Calculated properties

Calculations on the transition state of the gas-phase reaction CH3C(O)OH + SiCl(OSiH3)3 → HCl + Si(OSiH3)3(OC(O)(CH3)) (singlet path; second reactant: a molecular model of a chloride; surface modeled: silica) with ωB97X-D3(BJ) yield an imaginary frequency magnitude of 89 cm-1 and a Hirshfeld charge of the first reactant fragment of 0.29 e. Calculations on the transition state for gas-phase oxidative addition of SiH2Cl2 to RhCl(PF3) to give Rh(SiH2Cl)Cl2(PF3) (step 2 of 2 along the singlet reaction coordinate) with ωB97X-D3(BJ) yield an imaginary frequency magnitude of 137 cm-1, a Rh–Cl distance for the extra bond between the two reactants of 2.64 Å, a Mayer bond order of the additional Rh–Cl bond between the two reactants of 0.30 and a Hirshfeld charge of the first reactant fragment of 0.04 e. With ωB97X-D3(BJ), we obtain for the transition state of the gas-phase protolysis RuCp2 + N2H4 → Ru(NH2NH)Cp + CpH (singlet path) an imaginary frequency magnitude of 1542 cm-1 and a Hirshfeld charge of the first reactant fragment of -0.15 e. Calculations on the transition state of the gas-phase ligand exchange SiHCl3 + Al(CH3)3 → SiHCl2CH3 + Al(CH3)2Cl (singlet path) with ωB97X-D3(BJ) yield an imaginary frequency magnitude of 84 cm-1 and a Hirshfeld charge of the first reactant fragment of -0.11 e.